First-principles data

| Crystal | Space group | Functional | Remark | net magnetization [Bohr magnetons per atom] |
|---|---|---|---|---|
| hexagonal TbPdIn | P-62m | PBE | 4f moments left out | 0.00 |
| trigonal Cs2Al2As2O7 | P-3m1 | r2SCAN | - | 0.00 |
| AgSbCl6 | R-3 | PBE | - | 0.00 |
| monoclinic Cs4PdHgSb2 | C2/m | r2SCAN | - | 0.00 |
| cubic Fe11Co3Ir2 | Pm-3m | r2SCAN | - | 2.37 |
| orthorhombic CrNbS2Cl4 | Fdd2 | PBE | - | 0.00 |
| orthorhombic Tl2PbHgSe4 | I222 | r2SCAN+rVV10 | - | 0.00 |
| RbBi2F7 | P-3m1 | HSE06 | - | 0.00 |